First-principles data

Within PBEsol ΔSCF on r²SCAN+rVV10 geometries, a Br atom (bonded to 2 Ni and Al of the surface) of reacted SiBr4 (split into Br3Si (on Al and Ni) and Br (on Al and Ni)) on bare NiAl(110) (coverage 1.08 per nm²) (remark: its lab check passed, but had no case like this; other products may be lower) is found to have a BE(Br 3d5/2) relative to the Fermi edge with single-line experimental calibration of 69.34 eV.
Within rev-vdW-DF2, SiF2 adsorbed on a bare TiSi2 (C54) (001) slab (0.64 intact molecules per nm²) (remark: not checked against measurements; may include a relaxation of the slab itself; the thin slab distorts; the surface is metastable, as it has a lower form; a bond of the surface opens) is found to have an adsorption energy (negative if bound) of -2.26 eV.
Within rev-vdW-DF2 on r²SCAN+rVV10 geometries, one HF molecule in hydrogenated amorphous silicon carbide (SiC:H) with 42% H (modelled as Si40C44H60) (at one cell's bottleneck, centred 1.68 Å from the nearest atom of the undisturbed glass, closest contact H to H 1.30 Å) (remark: not checked against measurements; the glass is a bond-switching model) is found to have a permeation barrier (highest point on the lowest-barrier path through the glass, relative to the free gas) of 0.41 eV and an E_a for diffusion (highest transition state on the easiest route through the glass vs. the most stable site) of 0.81 eV.
HfI4 adsorbed on a full inhibitor layer of trimethoxy(propyl)silane (bound by Si(nPr)(OMe)3 → SiC6H15O3* + ½ H2; 1.9 per nm²) on Ru (0001), bare (surface cell area 1.57 nm²) was studied in rev-vdW-DF2//r²SCAN+rVV10 (remark: not checked against measurements), where its ΔE_ads for the molecularly adsorbed state (negative = stable) equals -0.61 eV.
Within r²SCAN, MoSi2 (#139) (C11b, tension ∥ [110], all other σ_ij = 0) (remark: past the first instability in r2SCAN) is found to have a strain energy at 27.5% tensile strain of 687.4 meV/atom.
Within HSE06 ΔSCF on r²SCAN+rVV10 geometries, an N atom (in a molecule with no bond to the surface; bonded to 2 H and C; accepting an H bond from O) of intact adsorbed aniline on amorphous SiO2 bearing 4.1 OH groups per square nanometer (surface coverage 0.69 nm⁻²) (remark: its lab check passed, but had no case like this; one small patch, and a learned potential made the glass; the surface is metastable, as it has a lower form) is found to have a N 1s binding energy (referenced to the vacuum level of the adsorbate-free surface, calibrated to one measured line) of 405.30 eV.
Within harmonic transition-state theory on RPBE//rev-vdW-DF2, the reaction ScCp2Cl* + AlI3* → ScCp2* + AlClI3* on Al/Sc-terminated Al3Sc(111) (remark: further bonds break past the saddle) is found to have a log10 of the forward rate coefficient in s⁻¹ per surface site at 200 °C, for unit coverages of the reactants of 1.8, a log10 of the forward rate coefficient in s⁻¹ per surface site at 300 °C, for unit coverages of the reactants of 3.7, a log10 of the forward rate coefficient in s⁻¹ per surface site at 400 °C, for unit coverages of the reactants of 5.0 and a log10 k_b (s⁻¹ per site, unit coverages) at 300 °C of 12.9.
Within HSE06-D3//r²SCAN+rVV10, benzotriazole adsorbed on bare α-Al2O3(0001) (0.73 intact molecules per nm²) is found to have an adsorption energy (negative if bound) of -2.15 eV.
Within harmonic transition-state theory on r²SCAN+rVV10//rev-vdW-DF2, CHCCHO* dissociation into HCO* and CHC* on Co(0001) (remark: the same calculation in rev-vdW-DF2 missed its lab check on barriers) is found to have a log10(k_1/s⁻¹), forward step, T = 200 °C of 2.1, a log10(k_1/s⁻¹), forward step, T = 300 °C of 4.0, a log10(k_1/s⁻¹), forward step, T = 400 °C of 5.4, a log10 k_b (s⁻¹ per site, unit coverages) at 300 °C of 8.2 and a log10 of the reaction probability per gas-surface collision at 300 °C of 0.0.
rutile TiO2 with 2 Sc for Ti and 1 O vacancy in 8 formula units (lowest arrangement found, (110) film clamped to the lattice of RuO2, space group Imm2, the ideal rutile cell's axes a ≤ b, single domain at 0 K and fixed strain) was studied in GGA-PBEsol (remark: the same calculation in r2SCAN+rVV10 missed its lab check; for one orientation of the dopants; undoped rutile TiO2 comes out much too soft), where its smallest principal value of the zero-frequency dielectric tensor equals 18.4, its intermediate principal static dielectric constant equals 35.8 and its largest principal component of the total (electronic + ionic) static dielectric tensor equals 46.1.
Within HSE06 on r²SCAN geometries, an O atom (bonded to 1 In, 1 Ga and 2 Zn; 2.75 Å from the defect) at interstitial H (charge +1; as a hydroxyl; nearest metals Ga at 2.5 Å, Zn at 2.5 Å, Zn at 2.7 Å, Ga at 2.8 Å and Ga at 3.0 Å) in amorphous InGaZnO4 (remark: such values missed their lab check; a learned potential made the glass; includes a lasting rearrangement of the glass) is found to have a C_Q(¹⁷O) of -2.63 MHz.
Au on Si's site in diamond cubic Si (Fd-3m) (net spin 1 μB at charge 0 and 0 μB at charge -1) was studied in DD-r²SCAN + one-dimensional multiphonon theory with HSE06 coupling (remark: the spin is unsure; the carrier changes its orbital on the way; from an extrapolated curve; other routes probably dominate; such values missed their lab check badly, and real capture can be far faster), where its direct nonradiative multiphonon hole capture cross section at room temperature, initial charge state -1 equals 2.6e-19 cm².
Within r²SCAN-D4//ωB97X-D3(BJ), the vapor-phase elimination of atomic Br from SiH2Br2 to give SiH2Br (remark: not checked against measurements) is found to have a BDE(0 K) of 3.85 eV.
An O atom (bonded to 3 In and 1 Zn; 3.27 Å from the defect) at an O vacancy holding one H (charge +1; as H on metal; the missing O was bonded to 2 In and 1 Ga; nearest metals In at 2.1 Å, In at 2.1 Å, Ga at 2.8 Å, Zn at 3.7 Å and Ga at 3.9 Å) in amorphous In-Ga-Zn-O (In:Ga:Zn = 2:1:1) was studied in HSE06 on r²SCAN geometries (remark: such values missed their lab check; a learned potential made the glass; includes a lasting rearrangement of the glass), where its C_Q(¹⁷O) equals 2.83 MHz.
The reaction RuCp2 → C10H9Ru* + H* (by C-H scission; RuCp2 = bis(cyclopentadienyl)ruthenium) at a full inhibitor layer of acetic acid (bound by AcOH → C2H3O2* + ½ H2; 6.7 per nm²), less one molecule per cell, on Cu (111), bare (surface cell area 1.48 nm²) was studied in r²SCAN+rVV10 (remark: an unconfirmed saddle; the inhibitors move aside, over an unknown barrier), where its C–H distance between the reacting atoms in the transition state equals 1.82 Å, its H–Cu distance between the reacting atoms in the transition state equals 1.58 Å and its C–Cu distance between the reacting atoms in the transition state equals 2.01 Å.
the aqueous [Ni(CO3)(H2O)4] complex (octahedral, triplet, ligand bound by 2 O; ligand, in any protonation state: carbonate) was studied in B3LYP-D4/C-PCM with 12 explicit outer waters, where its mean nickel–ligand oxygen bond length equals 2.102 Å, its average Ni–OH₂ bond length equals 2.105 Å, its count of donated hydrogen bonds to outer-sphere water equals 8 and its number of solute–outer water hydrogen bonds with the solute as acceptor equals 7.
the ligand substitution reaction [In(NH2OH)(H2O)5]³⁺ + NH2OH → [In(NH2OH)2(H2O)4]³⁺ + H2O in water (ligand, in any protonation state: hydroxylamine) was studied in ωB97M-V/C-PCM//B3LYP-D4 with no outer waters (remark: the same calculation in ωB97M-V/SMD missed its lab check), where its log10 of the complex formation constant at 25 °C equals 5.3.
Within r²SCAN+rVV10, a free-standing (110) film of 6 cation layers cut from tetragonal (P42/nmc) ZrO2 (indexed on a 3.6 × 3.6 × 5.2 Å cell, with 2 × (O added as a peroxide) on each face per 26 Å² cell) (remark: not checked against measurements) is found to have a ⟨d_bond⟩ in cation layer 1 from the surface (both faces averaged) of 2.242 Å, a ⟨d_bond⟩ in cation layer 2 from the surface (both faces averaged) of 2.152 Å and a ⟨d_bond⟩ in cation layer 3 from the surface (both faces averaged) of 2.159 Å.
cleavage of the Rh(NO)–CO bond in gas-phase Rh(CO)(NO) was studied in CCSD(T)//ωB97X-D3(BJ) (remark: not checked against measurements; some of this molecule's thresholds have a large triples correction), where its BDE(0 K) equals 1.86 eV.
Within HSE06 on r²SCAN geometries, an In atom (neighbours O at 2.11, 2.14, 2.14, 2.17 and 2.27 Å; H at 2.18 Å; nearest metal Zn at 3.03 Å; 2.18 Å from the defect) at interstitial H (charge 0; as H on metal; nearest metals Zn at 1.7 Å, In at 2.2 Å, Zn at 2.3 Å, Zn at 2.7 Å and In at 3.2 Å) in non-crystalline In-Zn oxide of metal composition In:Zn = 1:2 (remark: a learned potential made the glass; the structure isn't a minimum in HSE06; this method's Ga and In couplings were 30 to 70% too small in two measured radicals; the isotropic part lacks core polarization; this form is never the stable one in HSE06) is found to have an isotropic hyperfine parameter a for In-115 of -188 MHz, a principal value of A(¹¹⁵In) with the smallest magnitude of -179 MHz, a principal ¹¹⁵In hyperfine coupling constant of intermediate magnitude of -191 MHz and a strongest principal hyperfine coupling to the indium-115 nucleus of -193 MHz.
The band of the umbrella of CH3 bonded to Al and Si (mixed with the umbrella of CH3 bonded to Si; one mode per cell) at the reacting site after the step SiMe3(NMe2) → SiMe3* + NMe2* on bare AlN(10-10) (0.9 nm² surface cell) was studied in r²SCAN+rVV10 (remark: the product may have lower forms), where its relative contribution of the named vibration to the band equals 54 %.
An iron-for-silicon substitution (FeSi) in β-Si3N4 was studied in r²SCAN with HSE06 band edges (remark: less sure for a partly filled d or f shell; the host's gap may be too narrow; this method missed its lab check), where its charge-state transition level (0/+1) referenced to the VBM equals 0.50 eV, its donor ionization energy (0/+1) equals 5.27 eV, its acceptor ionization energy (-1/0) equals 1.23 eV, its charge-state transition level (-1/0) under the CBM equals 4.54 eV, its charge-state transition level (-2/-1) referenced to the VBM equals 4.04 eV and its charge-state transition level (-2/-1) under the CBM equals 1.72 eV.
An In atom (bonded to 5 O; 3.59 Å from the defect) at an O vacancy holding two H (charge +2; as one H on metal and a hydroxyl; the missing O was bonded to 1 In and 3 Zn; nearest metals Zn at 1.8 Å, In at 2.0 Å, Zn at 2.4 Å, Zn at 2.4 Å and In at 3.6 Å) in amorphous In-Ga-Zn-O (In:Ga:Zn = 5:1:6) was studied in LAK on r²SCAN geometries (remark: such values missed their lab check, which had only other elements; a learned potential made the glass; includes a lasting rearrangement of the glass), where its ¹¹⁵In C_Q equals -59 MHz.
An In atom (bonded to 5 O; to 6 O without the defect; 2.47 Å from the defect) at an O vacancy (charge 0; the missing O was bonded to 1 In, 1 Ga and 1 Zn; nearest metals Zn at 1.5 Å, Ga at 1.6 Å, In at 2.5 Å, Ga at 3.1 Å and Ga at 3.1 Å) in amorphous In-Ga-Zn-O (In:Ga:Zn = 1:3:2) was studied in LAK on r²SCAN geometries (remark: such values missed their lab check, which had only other elements; a learned potential made the glass), where its ¹¹⁵In C_Q equals -178 MHz.